Computed values

| formula | symmetry | case | theory | remark | magnetic moment [μB/atom] |
|---|---|---|---|---|---|
| Mn4RhPt | F-43m | - | r2SCAN meta-GGA | not the ground state | 1.11 |
| MnPtNiAl | F-43m | at 4 GPa | DFT-LDA | - | 0.99 |
| cobalt dinitride (CoN2) | #14 | lattice fixed to that of IrN2 | GGA-PBEsol | - | 0.21 |
| HgMnSSe | #8 | - | GGA-PBEsol | - | 1.25 |